## monoclinic HfSnS3Se [Cm, No. 8], 2D slab, 1L
DFT-LDA results
ΔHf: -0.9 eV atom⁻¹

## Cd3Hg3S2Se4 [P3m1]
PET-OMat-S (machine-learned potential) results
ΔHf: -0.4 eV atom⁻¹

## Zn3CdO4 [Pm-3m]
SevenNet-l3i5 (machine-learned potential) results
ΔHf: -1.1 eV atom⁻¹

## half-Heusler DyPtBi
GGA-PBEsol results
ΔHf: -1.0 eV atom⁻¹

## monoclinic TaNbC2 [C2/m, No. 12]
PET-MAD-S 1.6 (machine-learned potential) results
ΔHf: -0.7 eV atom⁻¹

## Mn2SiGe [P21]
PET-OMat-S (machine-learned potential) results
ΔHf: -0.3 eV atom⁻¹

## CdHg4Te5 [I-4m2]
GGA-PBE results
ΔHf: -0.2 eV atom⁻¹

## monoclinic Ta2W2Mo [Cm, No. 8]
PET-OMat-S (machine-learned potential) results
ΔHf: -0.1 eV atom⁻¹